Computed values

Compound	Space group	System	Method	Average nearest-neighbor distance ⟨d_NN⟩ [angstrom]	Vertical distance between the film's topmost and bottommost nuclei [angstrom]	Shortest interatomic distance [angstrom]
tetragonal Ru2LaP2 (101) surface	I4/mmm	11.3 Å film	GGA-PBEsol	2.456	10.21	2.238
trigonal B3As2Sb (11-20) surface	P3m1	7.0 Å film	r²SCAN	2.066	6.113	2.005
trigonal PtCrTe4 (10-10) surface	P-3m1	3.4 Å film	GGA-PBEsol	2.625	1.876	2.599
trigonal strontium digermanide (11-20) surface	-	6.3 Å film	GGA-PBE	2.848	4.616	2.532
orthorhombic NiPdSi (010) surface	Amm2	16.9 Å film	GGA-PBEsol	2.326	14.87	2.232
orthorhombic Al2In3As2Sb3 (100) surface	Imm2	8.9 Å film	GGA-PBE	2.660	7.669	2.460
pseudobrookite-type trititanium pentaoxide (001) surface	-	14.9 Å film	GGA-PBEsol	1.898	13.57	1.771
Ti2CN	R-3m	(11-20) surface, 7.6 Å film	GGA-PBE	2.059	6.117	1.996